gaseous WSCl3, name: trichlorosulfidotungsten by ωB97X-D3(BJ) -> zero-point energy 0.148 eV, lowest harmonic wavenumber 74 cm-1, highest harmonic wavenumber 603 cm-1
gaseous BiCl2⁻, triplet, anion of: bismuth dichloride by ωB97X-D3(BJ) -> zero-point energy 0.032 eV
gaseous HfCpCl, name: chloro(cyclopentadienyl)hafnium by ωB97X-D3(BJ) (remark: a ground state's spin is unsure) -> zero-point energy 2.310 eV
gaseous HfCp2Br⁺, singlet, cation of: bromobis(cyclopentadienyl)hafnium by ωB97X-D3(BJ) -> zero-point energy 4.680 eV
gaseous NCl2⁻, triplet, in loosely held pieces, anion of: nitrogen dichloride by ωB97X-D3(BJ) -> zero-point energy 0.077 eV
gaseous SnCl4(PMe3)⁻, doublet, anion of: tetrachloro(trimethylphosphine)tin by ωB97X-D3(BJ) -> zero-point energy 3.255 eV
gaseous AsS2⁺, singlet, rearranged, cation of: arsenic disulfide by ωB97X-D3(BJ) -> zero-point energy 0.087 eV
gaseous SiOF2, name: difluorooxosilicon by ωB97X-D3(BJ) -> zero-point energy 0.264 eV